Computed values

Task: estimate the PBEsol result for Mg4Pd2GaAl (#187).
Answer: c33 115.0 GPa, c44 45.98 GPa, Hill-averaged Poisson ratio 0.273, longitudinal sound velocity vl (polycrystalline) 5.405 km s⁻¹, shear sound speed (polycrystalline) 3.022 km s⁻¹ and ΘD (elastic) 383.7 K

Task: estimate the PBE0 result for Sr2Ag2SeTeF2 (#99).
Answer: c33 64.81 GPa, c44 29.11 GPa, Hill-averaged Poisson ratio 0.290, longitudinal sound velocity vl (polycrystalline) 3.754 km s⁻¹, shear sound speed (polycrystalline) 2.042 km s⁻¹ and ΘD (elastic) 243.5 K

Q: What does PBEsol give for CaV2PdO8 (#147)?
A: The c33 is 112.2 GPa, the c44 is 23.36 GPa, the Hill-averaged Poisson ratio is 0.268, the longitudinal sound velocity vl (polycrystalline) is 4.165 km s⁻¹, the shear sound speed (polycrystalline) is 2.344 km s⁻¹ and the ΘD (elastic) is 326.4 K.

Task: estimate the PBEsol result for Mg6Cu2Pd (#164).
Answer: c33 140.6 GPa, c44 22.06 GPa, Hill-averaged Poisson ratio 0.309, longitudinal sound velocity vl (polycrystalline) 4.892 km s⁻¹, shear sound speed (polycrystalline) 2.569 km s⁻¹ and ΘD (elastic) 331.1 K

Task: estimate the PBEsol result for Zr3V2Zn (#123) (remark: not the ground state; doubtful).
Answer: c33 149.8 GPa, c44 35.88 GPa, Hill-averaged Poisson ratio 0.380, longitudinal sound velocity vl (polycrystalline) 4.884 km s⁻¹, shear sound speed (polycrystalline) 2.151 km s⁻¹ and ΘD (elastic) 277.6 K

Task: estimate the PBEsol result for MgIn2S4 (P-42m).
Answer: c33 44.21 GPa, c44 24.71 GPa, Hill-averaged Poisson ratio 0.286, longitudinal sound velocity vl (polycrystalline) 4.026 km s⁻¹, shear sound speed (polycrystalline) 2.202 km s⁻¹ and ΘD (elastic) 251.3 K

Q: What does HSE06 give for Fr2ZnF4 (#139)?
A: The c33 is 29.83 GPa, the c44 is 8.66 GPa, the Hill-averaged Poisson ratio is 0.285, the longitudinal sound velocity vl (polycrystalline) is 2.485 km s⁻¹, the shear sound speed (polycrystalline) is 1.363 km s⁻¹ and the ΘD (elastic) is 165.3 K.

Task: estimate the PBEsol result for CaCuBN (#129).
Answer: c33 253.6 GPa, c44 66.75 GPa, Hill-averaged Poisson ratio 0.256, longitudinal sound velocity vl (polycrystalline) 6.982 km s⁻¹, shear sound speed (polycrystalline) 4.000 km s⁻¹ and ΘD (elastic) 578.2 K

Task: estimate the PBEsol result for BaLaTi2O6 (#123).
Answer: c33 352.9 GPa, c44 97.19 GPa, Hill-averaged Poisson ratio 0.269, longitudinal sound velocity vl (polycrystalline) 7.175 km s⁻¹, shear sound speed (polycrystalline) 4.036 km s⁻¹ and ΘD (elastic) 580.5 K

Task: estimate the HSE06 result for Zn3IrAu2 (P4/mmm).
Answer: c33 176.0 GPa, c44 60.19 GPa, Hill-averaged Poisson ratio 0.330, longitudinal sound velocity vl (polycrystalline) 3.879 km s⁻¹, shear sound speed (polycrystalline) 1.954 km s⁻¹ and ΘD (elastic) 263.7 K

Q: What does PBEsol give for MgZr3N4 (#139)?
A: The c33 is 484.8 GPa, the c44 is 153.7 GPa, the Hill-averaged Poisson ratio is 0.212, the longitudinal sound velocity vl (polycrystalline) is 8.599 km s⁻¹, the shear sound speed (polycrystalline) is 5.198 km s⁻¹ and the ΘD (elastic) is 758.7 K.

Task: estimate the PBEsol result for ZrV3In2C2 (P3m1).
Answer: c33 263.1 GPa, c44 101.0 GPa, Hill-averaged Poisson ratio 0.241, longitudinal sound velocity vl (polycrystalline) 6.077 km s⁻¹, shear sound speed (polycrystalline) 3.548 km s⁻¹ and ΘD (elastic) 484.2 K

Task: estimate the PBEsol result for KNa2PO4 (I-42m).
Answer: c33 48.82 GPa, c44 29.53 GPa, Hill-averaged Poisson ratio 0.292, longitudinal sound velocity vl (polycrystalline) 5.485 km s⁻¹, shear sound speed (polycrystalline) 2.975 km s⁻¹ and ΘD (elastic) 410.6 K

Q: What does HSE06 give for HfZrV2Si2 (#107)?
A: The c33 is 360.9 GPa, the c44 is 118.1 GPa and the Hill-averaged Poisson ratio is 0.301.

Q: What does PBEsol give for LaRh2GaGe (#107)?
A: The c33 is 179.0 GPa, the c44 is 67.04 GPa, the Drude ħω_p (rms average over x, y and z) is 4.344 eV, the free-carrier plasma energy in the ab plane is 3.314 eV, the Drude plasma energy ħω_p along the c axis is 5.887 eV and the direction-averaged ρλ is 14.34 10⁻¹⁶ Ω m².

Q: What does PBEsol give for Ta2W3Mo2 (R-3m)?
A: The c33 is 412.4 GPa, the c44 is 138.5 GPa, the Hill-averaged Poisson ratio is 0.305, the longitudinal sound velocity vl (polycrystalline) is 5.223 km s⁻¹, the shear sound speed (polycrystalline) is 2.764 km s⁻¹ and the ΘD (elastic) is 364.9 K.